Computed values

Formula	Symmetry	Case	Method	Remark	Huang Rhys factor (charge -2, from the geometry of charge -3)	Effective phonon energy (charge -2, along the -2/-3 configuration coordinate) [meV]	Effective phonon energy (charge -3, along the -2/-3 configuration coordinate) [meV]	Emission width at 0 K (hole capture at charge -3) [eV]
alpha-quartz SiO2	P3221	Pd on Si's site, net spin 0 μB at charge -2 and 1 μB at charge -3	r²SCAN	a lower electronic state was found; an unsure charge correction; one vibration describes it poorly; one charge would lose its carrier to a band; a lower state was found; such values missed their lab check	100	23	24	0.53